Computed values

According to r²SCAN on HSE06 geometries, the (Be$_{\mathrm{C}}$ + Be$_{\mathrm{C}}$) complex in cubic diamond (C) (charge 0, spin 1, about C3v symmetry, nucleus: C with 4 C at 1.51 to 1.55 Å, 1.51 Å from the atom with the most spin, mean of 3 alike) (remark: in a test radical the isotropic part was over 25% off the all-electron value) has an A$_{iso}$(¹³C) of -5.28 MHz and a dipolar ¹³C hyperfine coupling constant T (A∥ = a$_{iso}$ + 2T) of 0.71 MHz.

At the r²SCAN on HSE06 geometries level, the (C$_{\mathrm{O}}$ + C$_{\mathrm{O}}$) complex in α-Al$_2$O$_3$ (R$\bar{3}$c) (charge 0, spin 1, about C1 symmetry, nucleus: C with 1 C at 1.43 Å and 3 Al at 1.97 to 2.05 Å, part of the defect, 1.43 Å from the atom with the most spin) (remark: in a test radical the isotropic part was over 25% off the all-electron value) shows an A$_{iso}$(¹³C) of 19.2 MHz and a dipolar ¹³C hyperfine coupling constant T (A∥ = a$_{iso}$ + 2T) of -15.0 MHz.

At the PBEsol on HSE06 geometries level, interstitial Ru in 4H-SiC (P63mc) (4H polytype, charge -1, spin 1/2, about C1 symmetry, nucleus: C with 4 Si at 1.85 to 1.89 Å, 4.7 Å from the atom with the most spin) shows an A$_{iso}$(¹³C) of 23.2 MHz, a dipolar ¹³C hyperfine coupling constant T (A∥ = a$_{iso}$ + 2T) of 2.26 MHz and an atomic spin population (Voronoi partitioning) of 0.024 electrons.